First-principles data

At the r2SCAN level, Cl interstitial in an a-HfO2/a-SiO2 stack sandwiched between TiN(001) electrodes, with an excess of 1.7 O atoms per nm² (2.3 Å from the electrode's outer plane at interface 1 (with the amorphous HfO2), 8.6×10¹³ per cm²) (remark: one site in one model; the defect moves or rebonds away from this site; includes a wider rearrangement of the stack; only its sign was checked against measurements) shows a shift of the electron barrier (positive if the effective work function rises) of 0.48 eV.